DFT results

Crystal  System  Functional  Remark  Result
a-SiO$_{2}$ slab with 4.1 surface OH per nm²  HfI4 adsorbed on a full inhibitor layer of acetic acid (bound by AcOH + OH* → C2H3O2* + H2O; 3.4 per nm²), less one molecule per cell,, 1.45 nm² of surface per supercell  rev-vdW-DF2//r²SCAN+rVV10  not checked against measurements; one patch of a glass that a learned potential made; the slab has a lower form  E$_{ads}$ of the molecule (negative = bound) -1.11 eV
amorphous In-Ga-Zn oxide (In:Ga:Zn = 1:1:2)  O atom (bonded to 1 Ga and 2 Zn; 3.70 Å from the defect) at an O vacancy (charge 0; the missing O was bonded to 2 Ga and 1 Zn; nearest metals Ga at 1.5 Å, Ga at 1.8 Å, Ga at 3.2 Å, Zn at 3.3 Å and Zn at 3.4 Å)  LAK on r²SCAN geometries  such values missed their lab check; a learned potential made the glass; includes a lasting rearrangement of the glass  nuclear quadrupole coupling constant C_Q of ¹⁷O 4.92 MHz
gaseous BMe2(NHtBu)  name: (tert-butylamino)dimethylborane  PBE0-D3(BJ)//ωB97X-D3(BJ)  not checked against measurements  IP_ad 8.39 eV
Cl at the Ir(111)/β-Si$_{3}$N$_{4}$(0001) coincidence interface  site of lowest segregation energy, one solute atom per 1.60 nm², near-coincidence match of 25:3 surface cells, in-plane rotation 30°, misfit accommodated by straining Si$_{3}$N$_{4}$ 3.2% and 3.2%  r²SCAN  an idealized interface, with no sites tried inside the Si3N4  minimum Cl-Ir distance from the solute 2.30 Å; minimum Cl-N distance from the solute 2.78 Å; minimum Cl-Si distance from the solute 2.84 Å; Bader charge of solute Cl -0.46 e; Voronoi volume of the Cl solute 17.8 Å3
gaseous SiHCl3  name: trichlorosilane (TCS)  r²SCAN-D4//ωB97X-D3(BJ)  this method's mean absolute error is over its lab check's limit  vertical ionization energy 11.20 eV; EA_ad 0.63 eV
V_O defect in amorphous InGaZnO$_{4}$ generated with a cooling rate of 270 K/ps  simulation cell of 168 atoms, sample ID 6, Fermi level at the conduction band bottom, energies vs. ½O$_{2}$  HISS  a learned potential made the glass; not checked against measurements; the highest saddle's energy is only estimated  ΔE$_{f}$(min) + ΔE$_{m}$(long-range) for charge state +2 4.14 eV
reaction RhH(PF3)4(g) + SiH4(g) → RhSi(s) + 4 PF3(g) + 5/2 H2(g)  -  ωB97M(2) with measured sublimation enthalpies and rev-vdW-DF2's formation energy of the solid  the same calculation in ωB97M-V missed its lab check  reaction enthalpy at 298 K 0.33 eV
oxygen-deficient Sc-doped rutile TiO$_{2}$ (2 Ti-site Sc and 1 O vacancy in 8 f.u.)  most stable configuration found, (110)-oriented film, +2% in-plane biaxial strain, Cm symmetry, axes of the ideal rutile cell, a ≤ b  GGA-PBEsol  the same calculation in PBEsol on the r2SCAN+rVV10 structure missed its lab check; for one orientation of the dopants  ε$_{∞}$ along a 5.88; high-frequency dielectric constant along b 5.88; electronic (ion-clamped) permittivity along c 6.58
Si(100)-(2×1):H with one H per dimer atom  full inhibitor layer of acetylacetone (enol) (bound by Hacac + H* → C5H7O2* + H2), A = 1.18 nm², θ = 3.4 molecules nm⁻²  r²SCAN+rVV10  this layer may not form  mean d_O-Si at the adsorbate-surface interface 1.76 Å; average Bader partial charge of the largest surface-bound fragment of a molecule -0.91 e; difference in cell dipole moment, inhibited minus uninhibited surface (positive if its positive end points outward) 0.92 e Å
reactant complex of the gas-phase oxidative addition MoCp(CO)(NO) + HCl → MoHCpCl(CO)(NO)  multiplicity: singlet  ωB97M-V//ωB97X-D3(BJ) (ωB97X-V for some structures)  not checked against measurements  H − H(separated reactants) at 298 K -70.3 kJ/mol
oxygen vacancy in amorphous indium–zinc oxide (In:Zn atomic ratio 1:2)  sample #4, 156 atoms  HSE06 (relaxed in HSE06) + transition-state theory with r²SCAN prefactors  a learned potential made the glass; not checked against measurements  activation energy of the defect diffusion coefficient, charge +2, 100–400 °C 1.05 eV; common logarithm of the pre-exponential diffusion constant D₀ in cm² s⁻¹, charge state +2, 100 to 400 °C -2.6
the aqueous cleavage of the Si-N bond of Si(NH2)(OH)2-NHSiH3 (a cluster model of silicon nitride) by OH⁻  3 further explicit waters, etchant at 1 mol/L, associative path  PBE0-D3(BJ)/SMD//B3LYP-D4  this method missed its lab check  Gibbs free energy of the reactant complex relative to the separated reactants at 25 °C -1.5 kJ/mol; activation free energy from the separated reactants to the first transition state (Si–O bond formation) at 25 °C 48.9 kJ/mol; Gibbs free energy at 25 °C of adduct intermediate Int1 referenced to the infinitely separated reactants 23.8 kJ/mol; G$_{rel}$ of the 2nd TS (H transfer, 25 °C, reference: reactants at infinite separation) 36.5 kJ/mol; ΔG of the second intermediate vs. separated reactants (adduct, 25 °C) 9.9 kJ/mol; Gibbs free energy of TS3 (H transfer) relative to the separated reactants at 25 °C 9.3 kJ/mol